First-principles data

Ti2SnS3Se3 (space group No. 156) by rev-vdW-DF2 → volume 21.7 Å³/atom
MoRu2Ni (space group No. 123) by DFT (r2SCAN) → volume 13.3 Å³/atom
InPd6Te (space group No. 123), +1% [110] uniaxial strain by SevenNet-l3i5 (machine-learned potential) → volume 16.9 Å³/atom
Cs3H2F (space group Cmcm) by hybrid DFT (HSE06) → volume 30.7 Å³/atom